First-principles data

C8H10Cl2N6Zn (C2/c) by r²SCAN+rVV10 → mean electron effective mass 3.00 electron masses
GaNa3P2 (Ibam) by DFT-r2SCAN → mean electron effective mass 0.58 electron masses
CsGePuSe3 (P2_1/m) by r²SCAN+rVV10 → mean electron effective mass 0.47 electron masses
BrMoNdO4 (P-1) by DFT-r2SCAN → mean electron effective mass 1.40 electron masses